compound & functional & remark & base-10 logarithm of the per-site reverse rate constant in s⁻¹ at 300 °C and unit coverages \\
\hline
the reaction cyclo[CH(SiH)CHCHCHCH]* → (Cp)* + SiH* on Si-terminated C54-TiSi2(111) & harmonic transition-state theory on rev-vdW-DF2 & this method missed its lab check on barriers; the surface itself rearranges & 8.0 \\